PBE predicts that Heusler Co2ZrSn (111) has a surface energy of 1.93 J/m2. r²SCAN gives orthorhombic Zr3Cu4Ge4 (121) in Immm, No. 71 a surface energy of 1.25 J/m2. PBE predicts that hexagonal LiPd (10-10) in P-6m2, No. 187 has a surface energy of 1.10 J/m2. r2SCAN+rVV10 predicts that L21 ScCu2Al (331) has a surface energy of 1.91 J/m2. r²SCAN gives the (011) surface of Mg2Pt in Fddd a surface energy of 1.15 J/m2. r2SCAN+rVV10 predicts that tetragonal CaPtBe (112) in I4_1md, No. 109 has a surface energy of 1.15 J/m2. r2SCAN+rVV10 predicts that a (100)-oriented surface of cubic NiS2 (nickel disulphide) in Fd-3m, No. 227 (NM calculation) has a surface energy of 0.64 J/m2. PBE predicts that trigonal RbPa2As3 (0001) in P-3m1, No. 164 (another termination) has a surface energy of 0.62 J/m2.